PBE predicts that Al substituting for Si in SiGe7 (P-43m) (1 in 4) has a lattice parameter a of 5.738 Å, an average distance from the impurity site to the 4 nearest atoms of 2.490 Å and a ΔV/V (per-atom volumes) of 0.553 %. PBEsol predicts that Sr2TiRuO6 (No. 123) has a lattice parameter a of 5.539 Å, a unit-cell parameter c of 3.842 Å, a density of 5.920 g/cm3, an average distance from each atom to its closest neighbor of 2.094 Å and a mean Sr–neighbor distance (12 nearest neighbors) of 2.752 Å. PBEsol predicts that Sc substituting for Zr in Zr2V3Fe (R-3m) (12.5% Sc) has a lattice parameter a of 5.161 Å, a unit-cell parameter c of 11.92 Å, an average distance from the impurity site to the 16 nearest atoms of 3.000 Å and a ΔV/V (per-atom volumes) of -0.216 %. PBE+D3(BJ) predicts that CdBrI (P3m1) has a lattice parameter a of 4.137 Å, a unit-cell parameter c of 6.509 Å, a density of 5.495 g/cm3, an average distance from each atom to its closest neighbor of 2.883 Å and a mean layer spacing of 6.509 Å.